First-principles data

When a Cu2CdSnS4 (001)/BaO2 (001) junction is calculated with r2SCAN+rVV10, the interface separation energy is 0.48 J/m², the closest atomic contact across the interface is 2.81 angstrom and the interface dipole is 0.57 eV.

We ran r2SCAN+rVV10 on Ag (001) on top of OsB2 (110) and found that its work of interfacial separation per unit area is 2.47 J/m², its metal–substrate work of adhesion Wa (not exceeding 2σ_metal) is 2.47 J/m², its contact angle θ is 25 degrees and its interlayer distance at the interface is 2.04 angstrom.

We ran r2SCAN+rVV10 on Fm-3m Co2MnSi(111) on Fm-3m CdF2(111) (remark: this method failed a lab check: work of separation) and found that its interface separation energy is 1.47 J/m².

When a PdTe (0001)/ZrSiSe (001) junction is calculated with r2SCAN+rVV10, the interface separation energy is 0.26 J/m², the closest atomic contact across the interface is 2.42 angstrom and the work function difference (PdTe minus ZrSiSe) is -0.01 eV.

We ran r2SCAN+rVV10 on a WSi2 (101)/Ba2TiO4 (010) junction (remark: this method failed a lab check: work of separation) and found that its interface separation energy is 0.95 J/m².

We ran r2SCAN+rVV10 on Ti (0001) on top of YAlO3 (100) (remark: this method failed its lab check) and found that its work of interfacial separation per unit area is 2.54 J/m², its metal–substrate work of adhesion Wa (not exceeding 2σ_metal) is 2.54 J/m² and its contact angle θ is 87 degrees.

When P63/mmc Pt2B(0001) on F-43m GaAs(111)B is calculated with r2SCAN+rVV10 (remark: this method failed a lab check: work of separation), the interface separation energy is 2.57 J/m².

When an YP (100)/Bi2MoO6 (110) junction is calculated with r2SCAN+rVV10 (remark: this method failed a lab check: work of separation), the interface separation energy is 0.87 J/m².

We ran r2SCAN+rVV10 on a BaWO4 (001)/AlGaAs2 (001) [zincblende (100)] junction and found that its interface separation energy is 0.77 J/m², its closest atomic contact across the interface is 2.09 angstrom and its interface dipole is -1.48 eV.

We ran r2SCAN+rVV10 on a ScNbO4 (010)/BeSiN2 (010) junction and found that its interface separation energy is 2.60 J/m², its closest atomic contact across the interface is 1.64 angstrom and its interface dipole is -0.77 eV.

When P4/mmm MnPt(001) on Pnnm RuP2(101) is calculated with r2SCAN+rVV10 (remark: this method failed a lab check: work of separation), the interface separation energy is 3.43 J/m².

When a K2PdCl6 (100)/CaSc2O4 (001) junction is calculated with r2SCAN+rVV10, the interface separation energy is 0.34 J/m², the closest atomic contact across the interface is 2.59 angstrom and the interface dipole is -0.59 eV.

When a cubic CdSe (111)A/Bi2Se3 (0001) junction is calculated with r2SCAN+rVV10, the interface separation energy is 0.38 J/m² and the closest atomic contact across the interface is 3.01 angstrom.

When I4/mmm Sr2TiO4(001) on F-43m InP(100) is calculated with r2SCAN+rVV10, the interface separation energy is 0.88 J/m², the closest atomic contact across the interface is 2.14 angstrom and the interface dipole is -2.87 eV.

When a PtAl (110)/GaSb (110) junction is calculated with r2SCAN+rVV10 (remark: this method failed a lab check: work of separation), the interface separation energy is 1.72 J/m².

When Ir (001) on top of V-terminated VB2 (0001) is calculated with r2SCAN+rVV10, the work of interfacial separation per unit area is 7.18 J/m², the metal–substrate work of adhesion Wa (not exceeding 2σ_metal) is 7.11 J/m², the contact angle θ is 0 degrees and the interlayer distance at the interface is 2.00 angstrom.

We ran r2SCAN+rVV10 on Al(001) on TaSi2(11−21) (C40 structure) and found that its work of interfacial separation per unit area is 2.51 J/m², its metal–substrate work of adhesion Wa (not exceeding 2σ_metal) is 2.39 J/m², its contact angle θ is 0 degrees and its interlayer distance at the interface is 1.84 angstrom.

When P42/mnm MoO2(101) on R-3m Bi2GeTe4(0001) is calculated with r2SCAN+rVV10 (remark: this method failed a lab check: work of separation), the interface separation energy is 0.59 J/m².

We ran r2SCAN+rVV10 on Cu(001) on VB(111) (CrB structure) and found that its work of interfacial separation per unit area is 3.82 J/m², its metal–substrate work of adhesion Wa (not exceeding 2σ_metal) is 3.82 J/m², its contact angle θ is 27 degrees and its interlayer distance at the interface is 1.61 angstrom.

When P6/mmm VB2(10-11) on I4/mmm TiH2(101) is calculated with r2SCAN+rVV10, the interface separation energy is 2.88 J/m², the closest atomic contact across the interface is 1.83 angstrom and the work function difference (VB2 minus TiH2) is 0.59 eV.

We ran r2SCAN+rVV10 on a MoP (0001)/Zr5Al3C (0001) junction and found that its interface separation energy is 4.59 J/m², its closest atomic contact across the interface is 2.64 angstrom and its work function difference (MoP minus Zr5Al3C) is 0.04 eV.

We ran r2SCAN+rVV10 on P63/mmc Cr2AlC(0001) on Pnma CoB(110) and found that its interface separation energy is 5.15 J/m², its closest atomic contact across the interface is 2.03 angstrom and its work function difference (Cr2AlC minus CoB) is -0.52 eV.

We ran r2SCAN+rVV10 on Ca (001) on top of HfSiO4 (100) (remark: this method failed its lab check) and found that its work of interfacial separation per unit area is 1.20 J/m², its metal–substrate work of adhesion Wa (not exceeding 2σ_metal) is 1.10 J/m² and its contact angle θ is 0 degrees.

When Cr (110) on top of LiCl (001) is calculated with r2SCAN+rVV10 (remark: this method failed a lab check: a work of adhesion's change between two substrates), the work of interfacial separation per unit area is 0.52 J/m², the metal–substrate work of adhesion Wa (not exceeding 2σ_metal) is 0.52 J/m² and the contact angle θ is 147 degrees.